DFT results

Task: estimate the r²SCAN result for PRuS (P2<sub>1</sub>/c, monoclinic).
Answer: D<sub>calc</sub> 5.97 g cm⁻³, energy relative to competing phases -80 meV per atom and energy of cohesion 4.99 eV per atom
As measured, it has a density of 6.04 g/cm³ (arsenopyrite type, 298 K, X-ray density).

Task: estimate the r²SCAN result for O<sub>4</sub>RhSr<sub>2</sub> (I4<sub>1</sub>/acd, tetragonal).
Answer: D<sub>calc</sub> 5.93 g cm⁻³, energy relative to competing phases -18 meV per atom, energy of cohesion 5.12 eV per atom and density of states at the Fermi energy 0.37 per eV per atom